Formula	Space group	System	Method	E(ε) − E(0) [meV atom⁻¹]	Average in-plane stress (σxx + σyy)/2 (tensile > 0) [GPa]
RuNiGe4	R-3m	+2% biaxial strain in the (11-20) plane	SevenNet-0 (machine-learned potential)	3.138	1.333
Si2GeSn	P-4m2, tetragonal	biaxial ε∥ = +1%, (001) plane	GFN1-xTB (tight binding)	1.410	0.878